Simulation summary

r²SCAN run on (101) LiTa4Os5 surface in C2/m, #12 finished: E_vac − EF = 4.84 eV
r²SCAN+rVV10 run on (01-18) Y2Al2Si2As surface in R-3m, #166 finished: E_vac − EF = 4.20 eV
GGA-PBEsol run on (110) HfZr2Ge surface in P42/n, #86 finished: E_vac − EF = 3.58 eV
r²SCAN run on (10-2) ScHf8TiN12 surface in C2/m, #12 finished: E_vac − EF = 2.69 eV
r²SCAN run on Ho2Ni2Pb in Cmmm, (061) surface, no spin finished: E_vac − EF = 3.76 eV
r²SCAN run on (101) BaCu2P4 surface in Fddd, #70 finished: E_vac − EF = 4.00 eV
r²SCAN+rVV10 run on orthorhombic OsB2 in Pmmn, (110) surface finished: E_vac − EF = 5.61 eV
GGA-PBEsol run on TiWRe2 in Fm-3m, (221) surface finished: E_vac − EF = 4.33 eV
r²SCAN run on LuReC2 in P63/mmc, (10-10) surface finished: E_vac − EF = 3.96 eV
r²SCAN+rVV10 run on (130) LiLa4Te5 surface in I4, #79 finished: E_vac − EF = 2.98 eV
r²SCAN run on LiNiSn in Pmmn, (113) surface, no spin finished: E_vac − EF = 3.81 eV
r²SCAN run on ScV2C2 in R-3m, (0001) surface finished: E_vac − EF = 4.39 eV
r²SCAN run on (213) YAu3 surface in I4/mmm, #139 finished: E_vac − EF = 4.22 eV
optB86b-vdW run on (001) RhBi surface in P4/nmm, #129 finished: E_vac − EF = 3.93 eV
r²SCAN run on (010) Sc2Co3Si5 surface in C2/c, #15 finished: E_vac − EF = 4.14 eV
r²SCAN run on (101) Sc3ZrP4 surface in C2/m, #12 finished: E_vac − EF = 3.91 eV